Computed values

Within transition-state theory on optB88-vdW//r2SCAN+rVV10, the reaction HfCp(NMe2)3 → Hf(C5H5)(NMe2)2* + NMe2* (HfCp(NMe2)3 = (cyclopentadienyl)tris(dimethylamido)hafnium) at a full inhibitor layer of aniline (bound by aniline → C6H6N* + ½ H2; 2.7 per nm²) on bare W(110) surface (1.48 nm² cell, gas at 10 Pa) (remark: not checked against measurements; a structure isn't fully relaxed; from a constrained structure, not a true saddle; the final products' energy is unknown; with estimated vibrations) is found to have a log10 of the site-normalized net reaction rate in s⁻¹ at 150 °C, with competing channels neglected of -37.9, a log10 of the site-normalized net reaction rate in s⁻¹ at 250 °C, with competing channels neglected of -32.0 and a log10 of the site-normalized net reaction rate in s⁻¹ at 350 °C, with competing channels neglected of -28.0.
The reaction O-H* + Ru(PhEt)(Et-chd) → O-Ru(Et-chd)(PhEt·H)* (Ru(PhEt)(Et-chd) = (1-ethyl-1,4-cyclohexadiene)(ethylbenzene)ruthenium) on TiN(111), with a full layer of O in the places of the next N, and H on one O in three (0.93 nm² cell, gas at 10 Pa) was studied in transition-state theory on rev-vdW-DF2//r2SCAN+rVV10 (remark: this method missed its lab check on sticking probabilities; a higher saddle may lie on the way; a structure isn't fully relaxed; crowded by its periodic images; the path runs on past a lower product; the product can fall back, so it assumes a further step that takes 1 s; with estimated vibrations), where its log10 of the site-normalized net reaction rate in s⁻¹ at 150 °C, with competing channels neglected equals -17.8, its log10 of the site-normalized net reaction rate in s⁻¹ at 250 °C, with competing channels neglected equals -17.7, its log10 of the site-normalized net reaction rate in s⁻¹ at 350 °C, with competing channels neglected equals -17.6 and its log10 of the site-normalized net reaction rate in s⁻¹ at 450 °C, with competing channels neglected equals -17.5.